Computed values

1. cubic TaFeRhZn [F-43m, cubic]: rMS-RPBEl (remark: doubtful: it includes the strain energy of another functional's geometry) energy of formation -0.3 eV per atom
2. orthorhombic Cd4HgS3Se2 [Imm2, orthorhombic]: TM (remark: doubtful: it includes the strain energy of another functional's geometry) energy of formation -0.5 eV per atom
3. NiAs-type AlP [P63/mmc]: HSE06 (remark: doubtful: it includes the strain energy of another functional's geometry) energy of formation -0.4 eV per atom [experimental value: AlP (F-43m): formation enthalpy -164.5 kJ/mol (298 K, relative to white phosphorus)]
4. orthorhombic Mn4Cr3Ru [Pmmm, orthorhombic]: PBEsol (remark: doubtful) energy of formation 0.1 eV per atom
5. monoclinic Lu2SiGeO7 [Cm, monoclinic]: r2SCAN energy of formation -3.2 eV per atom
6. tetragonal Au3Cu [I4/mmm, tetragonal]: LDA (remark: doubtful: it includes the strain energy of another functional's geometry) energy of formation 0.0 eV per atom [experimental value: Au3Cu (phase not stated): formation enthalpy -16.1 kJ/mol (298 K)]
7. monoclinic As2S2Se [P2_1/c, monoclinic]: MACE-MPA-0+D3(BJ) (machine-learned potential) (remark: doubtful: it relaxed to a cell whose proportions differ from the given one's by over 8%) energy of formation -0.2 eV per atom
8. orthorhombic Rh5NiAl6 [Immm, orthorhombic]: HSE06 energy of formation -1.2 eV per atom